DFT results

| crystal | case | functional | remark | O 1s core-level binding energy shift relative to the O average in the defect-free film [eV] |
|---|---|---|---|---|
| a-InGaZnO4 (cooling rate 270 K/ps) | O atom (neighbours Ga at 1.85 Å (which has 4 O), Ga at 1.95 Å (5 O), Zn at 2.10 Å (4 O), In at 2.24 Å (5 O); 2.92 Å from the defect) at an O vacancy (charge +2; the missing O was bonded to 2 In and 1 Ga; nearest metals In at 2.6 Å, In at 2.6 Å, Zn at 2.8 Å, In at 2.9 Å and Ga at 3.1 Å) | LAK ΔSCF on r²SCAN geometries | not checked against measurements; a learned potential made the glass; without the cell's charged background, about 0.2 eV higher per unit of positive charge | 1.42 |